Q: What does PBEsol give for Ni2GeTi (Pmmn, no. 59)?
A: The formation enthalpy is -0.53 eV/atom.

Task: estimate the MACE-MPA-0 (machine-learned potential) result for TaWSi4 (Cmmm, no. 65).
Answer: formation enthalpy -0.37 eV/atom

Task: estimate the PBE result for La2Ni2In (Pbam, no. 55).
Answer: formation enthalpy -0.46 eV/atom

Q: What does PET-MAD-S 1.6 (machine-learned potential) give for zincblende SiGe?
A: The formation enthalpy is 0.01 eV/atom.

Task: estimate the SevenNet-l3i5 (machine-learned potential) result for CdAl2SnO6 (P-6m2).
Answer: formation enthalpy -1.57 eV/atom

Q: What does WC give for ScY2AlO6 (R3, no. 146)?
A: The formation enthalpy is -3.59 eV/atom.

Task: estimate the rev-vdW-DF2 result for Sb2SeTe2 (R3m, no. 160).
Answer: formation enthalpy -0.16 eV/atom

Q: What does LAK give for GaP?
A: The formation enthalpy is -0.58 eV/atom.
Experiment gives it a formation enthalpy of -102 kJ/mol (cubic).

Task: estimate the PBE+D3(BJ) result for AgBiAsI (R3m).
Answer: formation enthalpy -0.17 eV/atom

Task: estimate the PBEsol result for InAuSb2 (P3m1, no. 156).
Answer: formation enthalpy 0.11 eV/atom

Task: estimate the MACE-MPA-0 (machine-learned potential) result for MgCdZn2O4 (P3m1, no. 156) (P3m1 order with 10% unlike pairs).
Answer: formation enthalpy -1.73 eV/atom

Task: estimate the SevenNet-l3i5 (machine-learned potential) result for Ge2SSe (Amm2, no. 38) (remark: doubtful: it includes the strain energy of another functional's geometry).
Answer: formation enthalpy -0.19 eV/atom

Q: What does WC give for TaNbCo6 (P-6m2, no. 187) (remark: doubtful: it includes the strain energy of another functional's geometry)?
A: The formation enthalpy is -0.25 eV/atom.

Task: estimate the PBE result for HfNiCd (P-62m, no. 189).
Answer: formation enthalpy -0.19 eV/atom

Q: What does PBE give for B2 TiZn (Pm-3m) (started as Pmma)?
A: The formation enthalpy is -0.19 eV/atom.

Task: estimate the PBEsol result for TaVN2 (P-6, no. 174) (remark: doubtful: it includes the strain energy of another functional's geometry).
Answer: formation enthalpy -1.29 eV/atom

Task: estimate the PBEsol result for SrSnHf2O6 (P4/mmm, no. 123).
Answer: formation enthalpy -3.00 eV/atom

Task: estimate the r2SCAN result for delafossite AuAlO2 (R-3m, no. 166) (remark: doubtful: it includes the strain energy of another functional's geometry).
Answer: formation enthalpy -2.04 eV/atom

Task: estimate the optB86b-vdW result for Nb2Sn2S3Se5 (P3m1, no. 156) (remark: doubtful: it includes the strain energy of another functional's geometry).
Answer: formation enthalpy -0.53 eV/atom

Q: What does optB88-vdW give for NbZr3Si2Ge2 (Pm, no. 6)?
A: The formation enthalpy is -0.63 eV/atom.

Q: What does PBE give for ScMn4Al8 (I4/mmm, no. 139)?
A: The formation enthalpy is -0.32 eV/atom.

Q: What does PET-OMat-S (machine-learned potential) give for CoNiSi (F-43m, no. 216)?
A: The formation enthalpy is -0.05 eV/atom.

Q: What does PBE give for AlNbO4 (P-4m2, no. 115)?
A: The formation enthalpy is -2.61 eV/atom.

Q: What does PET-MAD-S 1.6 (machine-learned potential) give for a sheet of BiGe2SbS5?
A: The formation enthalpy is -0.26 eV/atom.

Task: estimate the LAK result for Be3SbBi (Pmm2, no. 25) (remark: doubtful: it includes the strain energy of another functional's geometry).
Answer: formation enthalpy 0.53 eV/atom

Task: estimate the PBE result for Hf2ZrC3 (P-3m1) (remark: doubtful: it includes the strain energy of another functional's geometry).
Answer: formation enthalpy -0.97 eV/atom

Task: estimate the PBE+U result for SmGdLu2S6 (P2_1/m, no. 11).
Answer: formation enthalpy -2.37 eV/atom

Task: estimate the PBEsol result for CdFe4P4S (I4/mmm, no. 139).
Answer: formation enthalpy 0.13 eV/atom

Q: What does PET-MAD-S 1.6 (machine-learned potential) give for ZnCd3S4 (Amm2, no. 38) (Imm2 order)?
A: The formation enthalpy is -0.86 eV/atom.

Task: estimate the r2SCAN result for NbW2MoSi8 (P2/m, no. 10).
Answer: formation enthalpy -0.37 eV/atom

Task: estimate the r2SCAN result for SiSn (F-43m, no. 216) (remark: doubtful: it includes the strain energy of another functional's geometry).
Answer: formation enthalpy 0.15 eV/atom

Q: What does PBE+D3(BJ) give for Au5Sb (R32, no. 155) (remark: doubtful: it includes the strain energy of another functional's geometry)?
A: The formation enthalpy is 0.02 eV/atom.